DFT results

Calculations on the (100) BaNbRhAs₂ surface (I4̄m2) (6.1-Å-thick slab) with WC yield a density of states within about 0.2 eV of the Fermi level of 0.692 states/eV per atom. Calculations on the (110) MnPd₃Ga₂ surface (P4/mmm) (4.4-Å-thick slab) with r²SCAN (remark: doubtful) yield a spin polarisation near the Fermi level of 13.79 %. Calculations on the (100) face of LuScO₃ (lutetium scandate) (Pnma) (11.3-Å-thick slab) with HSE12 yield an electron affinity of 2.1 eV. Calculations on a neutral Sb vacancy (site 7 of 8) in In2GaAlSb4 (Pm) (32-atom cell, from the pure elements) with LDA (remark: doubtful: it includes the strain energy of another functional's geometry) yield a defect formation energy of 2.5 eV.